Computed values

| Compound | Space group | System | Theory | Remark | Magnetic moment [μB/atom] |
|---|---|---|---|---|---|
| Ga₂Ni₄FeMn | P4/mmm, tetragonal | - | HISS | doubtful: it relaxed to a cell whose proportions differ from the given one's by over 8% | 1.2 |
| B19 AuTi | Pmma, orthorhombic | - | TASK | - | 0.8 |
| CoLiCl₃ | Cmc2₁, orthorhombic | ferromagnetic configuration | TASK | - | 0.6 |
| Ta2Re2Se5Te3 | P3m1 | - | LDA | - | 0.0 |